* TS for the homogeneous vapor-phase exchange of ligands that converts TaH(CH3O)4 and SiH4 into TaH2(CH3O)3 and SiH3OCH3, on the singlet potential energy surface: ωB97X-D3(BJ) breaking Ta–O bond length 2.04 Å, Mayer bond index of the breaking Ta···O bond 0.67, breaking Si–H bond length 1.55 Å, Mayer bond index of the breaking Si···H bond 0.64, forming Ta–H bond length 2.00 Å, Mayer bond order between the bond-forming Ta and H atoms 0.29